Computed values

Crystal	Space group	Method	Calculated band gap [eV]	measured
Ag$_{3}$AsS$_{3}$ (silver thioarsenite)	R3c	DFT-HSE06	1.90	band gap = 2.0 eV (approximate)
C$_{10}$H$_{11}$BrN$_{3}$O$_{3}$Re	P$\bar{1}$	r²SCAN+rVV10	2.66	-
Rb2KZnCl5	I4/mcm	r²SCAN+rVV10	4.95	-
SrFe$_{3}$Si$_{2}$	P6$_{3}$/mmc	DFT-HSE06	0.00	-
C24H34N4NiS4	P-1	DFT-HSE06	3.61	-
BaTeSe$_{2}$	Pm	DFT-HSE06	0.00	-
Cs$_{2}$Ni$_{2}$PaS$_{4}$	C2/m	DFT-HSE06	0.88	-
Ag2B2Se3S	C2	DFT-HSE06	2.56	-